DFT results

Formula & Symmetry & Method & E$_{form}$ [eV/atom] \\
\hline
V$_{16}$Se$_{15}$Cl & Fmm2 & r²SCAN & -1.01 \\
Co$_{5}$Al$_{6}$ & Immm & r²SCAN & -0.46 \\